Calculated properties

AgP₂VS₆, substitutional zinc on the phosphorus site in a sheet, substituted fraction x = 1/4; r2SCAN+D3(BJ)-ATM (remark: not the ground state); total spin moment ms of the cell: 3 μB; highest spin moment of any atom: 1.799 μB
LiCd₂GaS₄ (space group I4̄2m), substitutional bismuth on the cadmium site, substituted fraction x = 1/8; hybrid DFT (HSE06); calculated largest energy gap near the Fermi level: 2.085 eV; calculated HOMO-LUMO gap: 0.337 eV; total spin moment ms of the cell: 1 μB; highest spin moment of any atom: 0.313 μB
In₂TeS₄ (space group I4/m), neutral missing sulfur atom, 28-atom supercell, referenced to the pure elements; DFT-PBEsol; defect formation enthalpy ΔHf: 1.48 eV
Pt9Pd2Sb (space group P4/mmm); DFT (r2SCAN); D(E) averaged from about 0.4 eV below to about 0.4 eV above EF: 1.154 states/eV per atom